First-principles data

| Crystal | System | Method | Remark | (+2/0) charge transition level above the VBM of amorphous InGaZnO<sub>4</sub> [eV] |
|---|---|---|---|---|
| oxygen vacancy near the a-SiO<sub>2</sub>/a-InGaZnO<sub>4</sub> interface (model 2) | in the amorphous InGaZnO<sub>4</sub>, 1.2 Å away from interface 1 | TASK | one site in one model; one charge is only metastable; the glass itself may hold the carrier; the defect moves or rebonds away from this site; a lower state of another sort isn't counted; an unsure charge correction; a lower structure may be missing; the same calculation in HSE06 missed its lab check | 2.64 |